Ag2CdO4 (I41/a), holes by HSE06 with spin–orbit coupling (remark: The holes are so heavy that they may hop rather than move in bands, which the calculation assumes) => thermopower at 900 K for a doping level of 1e+18 cm⁻³ 900 μV K⁻¹, thermopower at 900 K for a doping level of 1e+19 cm⁻³ 702 μV K⁻¹, thermopower at 900 K for a doping level of 1e+20 cm⁻³ 504 μV K⁻¹, thermopower at 900 K for a doping level of 1e+21 cm⁻³ 306 μV K⁻¹